At the r²SCAN level, La migration by the vacancy mechanism in TiC [Fm-3m] (on Ti's site, paired with a vacancy of Ti, rich limits set by the pure elements or spontaneous vacancies, ignoring other compounds) (remark: this method missed its lab check; a lower path may be missing; diffusion in real samples may be far faster) shows an Ea for diffusion, equilibrium cv, Ti-rich of 6.71 eV and an Ea for diffusion, equilibrium cv, C-rich of 5.91 eV.
According to optB88-vdW//rev-vdW-DF2, SiH4 adsorbed on the silicon-terminated (112) face of tetragonal WSi2 already covered with 18.5 tungsten atoms per square nanometer (1.24 nm² cell) (remark: the same calculation in rev-vdW-DF2 missed its lab check on clean surfaces; an adsorbed state may be short-lived; it may split as it lands; the layer is metastable; it binds differently on the clean surface) has an adsorption energy relative to that on the clean surface (positive = destabilized) of -2.39 eV.
At the transition-state theory on RPBE//r²SCAN+rVV10 level, the reaction O-SiHCl(OH)* + H2O → O-SiH(OH)2* + HCl (co-reactant's ligand exchange; following O-H* + SiHCl3 → O-SiHCl2* + HCl and then O-SiHCl2* + H2O → O-SiHCl(OH)* + HCl; the grafted Si is bonded to one O of the surface) on α-cristobalite SiO2(101) with a single-silanol surface concentration of 4.9 × 10¹⁴ cm⁻² (1.63 nm² cell) (remark: r2SCAN+rVV10 missed its lab check on barriers; a higher saddle may lie on the way; this method's largest rise lies between other states) shows a log_10 r for barrier crossing from the gas phase (r in s⁻¹ per unoccupied site, p = 1 Torr, T = 100 °C) of -8.6, a log_10 r for barrier crossing from the gas phase (r in s⁻¹ per unoccupied site, p = 1 Torr, T = 200 °C) of -6.6, a log_10 r for barrier crossing from the gas phase (r in s⁻¹ per unoccupied site, p = 1 Torr, T = 300 °C) of -5.3, a log_10 r for barrier crossing from the gas phase (r in s⁻¹ per unoccupied site, p = 1 Torr, T = 400 °C) of -4.3, a base-10 logarithm of the forward reaction rate constant (s⁻¹) from the adsorbed complex at 100 °C of -1.9 and a base-10 logarithm of the forward reaction rate constant (s⁻¹) from the adsorbed complex at 200 °C of 1.0.
According to PBEsol (partly with r²SCAN force constants) + T-matrix, Cu in an interstitial position in diamond cubic Si [Fd-3m] (neutral, 1 unpaired electron) (remark: not checked against measurements; leaves out scattering by the defect's spin or reorientation; sensitive to a small gap between the defect's levels) has a lowest resonant phonon-scattering frequency, sharp or broad, from the scattering phase shifts of 1.9 THz.